First-principles data

ZrNb2SiC4 (space group #156) by MS-PBEl -> formation enthalpy 0.01 eV atom⁻¹
NbS2 (space group P63mc) by PET-OMAD-S (machine-learned potential) (remark: doubtful: it includes the strain energy of another functional's geometry) -> formation enthalpy -1.08 eV atom⁻¹ [measured: NbS2 (phase not stated): formation enthalpy = -356 kJ/mol (298.15 K)]